Calculated properties

## clean (110)-oriented RuAl surface, N atom (bonded to 3 C and Al) of intact adsorbed AlH3(NMe3), θ = 1.00 nm⁻²
r2SCAN on r2SCAN+rVV10 geometries results
remark: partly dissociated, with a bond stretched by over 18%; the hole is probably overscreened in this small cell
Bader charge of N (with the core hole, counting its charge): -1.20 e
adsorbate's gain of Bader electrons with the core hole (which overstates the charge transfer): 0.39

## monoclinic HfO₂(001) slab supported on non-crystalline SiO₂, Hf atom (bonded to 6 O at 1.88 to 2.73 Å; 2.6 Å from the defect's centre; 0.7 Å into the monoclinic HfO2 from the interface) at an O vacancy (charge +2; 2.6 Å into the monoclinic HfO2 from the interface) in a stack
HSE06 ΔSCF results
remark: atoms' shifts narrowly missed their lab check; one small model of the interface; the frozen core made Hf's shifts 21% too large in test molecules
core-level Hf 4f binding-energy shift (relative to the same atom without the defect): 0.67 eV